Simulation summary

We ran hybrid DFT (HSE06) on the point defect Re_Li (site 1 of 2) in hexagonal LiO (1 out of 16) and found that its mean distance from the doped site to its 6 nearest neighbours is 1.886 Å and its change in volume per atom is 10.78 %.
We ran DFT (r2SCAN) on the point defect P_N in Nb₈CN₄ [P4/mmm, #123] (P doping level: 25%) and found that its mean distance from the doped site to its 6 nearest neighbours is 2.684 Å and its change in volume per atom is 9.945 %.
When the point defect Sc_Ti in TiGaF₅ [C2/c, #15] (1 out of 4) is calculated with DFT-PBEsol, the mean distance from the doped site to its 6 nearest neighbours is 2.026 Å and the change in volume per atom is -0.118 %.
When the point defect Sb_Mg in RbKMgCl₄ [I4mm, #107] (1 out of 5) is calculated with hybrid DFT (HSE06), the mean distance from the doped site to its 6 nearest neighbours is 2.867 Å and the change in volume per atom is 5.724 %.